CoMnGe (P6_3mc, #186)
functional: r2SCAN
ΔHf: -0.18 eV/atom

Ba8PbW16O72Te7 (Cm, #8)
functional: r2SCAN
ΔHf: -2.28 eV/atom

Zn2MgO3 (Immm, #71)
functional: r2SCAN
average volume per atom: 10.5 Å³ per atom

hexagonal Laves phase Ru2Sc, (10-11) surface plane
functional: r2SCAN+rVV10
workfunction: 3.75 eV

Sn2Ni2MgLa (P-3m1, #164)
functional: r2SCAN
magnetization M: 0.00 μB per atom

Zn8Mg15PbSe16S8 (P1, #1)
functional: r2SCANh
ΔHf: -1.29 eV/atom

Ga2AuBaGe (I4mm, #107), (103) surface plane
functional: RPBE
DFT (RPBE) adsorption energy for H*: -0.19 eV
OH adsorption energy (RPBE): -0.88 eV
ΔE_H* − ΔE_OH* from RPBE: 0.70 eV

InFe2Y6 (Immm, #71)
functional: r2SCAN+rVV10
remark: the magnetic order is undecided
maximum atomic magnetic moment μ_max: 2.45 Bohr magnetons
magnetization: 0.10 T
magnitude of the spin polarisation P at the Fermi energy: 21 %
ferromagnetic stabilization energy relative to the lowest competing magnetic order: 3 meV per magnetic atom